Crystal & Symmetry & Case & Theory & Remark & Result \\
\hline
bare Co(0001) & - & surface Co atom (bonded to 9 Co, and to 3 C of the adsorbate; level with the adsorbate-free surface's top heavy atom) beside intact adsorbed Mo(C6H6)2, coverage 1.19 per nm² & r2SCAN on r2SCAN+rVV10 geometries & partly dissociated, with a bond stretched by over 18% & Co Bader charge (ground state) 0.14 e; Bader charge on Co in the core-hole state, including the charge of the hole 0.02 e; spin magnetic moment localised on the cobalt site in the ground state (GS) 1.51 μ_B; spin moment on the cobalt atom in the core-hole final state 0.25 μ_B \\
TaN & P$\bar{6}$2m, no. 189 & Co$_{Ta}$ defect, the lowest of the inequivalent sites & r2SCAN meta-GGA & - & QTAIM atomic charge q(Co) 0.62 e; magnetic moment on the Co atom 1.87 μ_B; defect relaxation volume -2.7 Å3; d$_{min}$(Co-N) 2.02 angstrom \\
Co-atom interstitial in amorphous SiCN:H film material with hydrogen concentration of 21 at.% & - & charge +1, mean over cells' lowest sites & r2SCAN meta-GGA & the glass is a bond-switching model; the guest binds to a flaw of the glass in some cells & electrons lost by Co according to Bader charge analysis 0.52 e; M$_{tot}$ 1 μ_B \\
amorphous silicon oxycarbide with 9% C and without H, containing one interstitial Co atom & - & charge -1, mean over cells' lowest sites & r2SCAN meta-GGA & the glass is a bond-switching model & electrons lost by Co according to Bader charge analysis 0.46 e; M$_{tot}$ 2 μ_B \\
single added Co atom in borophosphosilicate glass of composition B:P:Si = 3:2:14 & - & charge +2, mean over cells' lowest sites & r2SCAN meta-GGA & the glass is a bond-switching model & electrons lost by Co according to Bader charge analysis 1.45 e; M$_{tot}$ 3 μ_B \\
bare monoclinic HfO2(-111) & - & Co atom (in C12H10Co2O6; bonded to 5 C and Co, and to O of the surface) of reacted dicobalt hexacarbonyl tert-butylacetylene (rearranged), coverage 0.76 per nm² & r2SCAN on r2SCAN+rVV10 geometries & other products may be lower; less sure, as electrons probably drifted into a level that the hole pulls down & Bader charge on Co in the core-hole state, including the charge of the hole 0.62 e; adsorbate Bader electron gain in the core-hole state (overstates charge transfer) 0.24 \\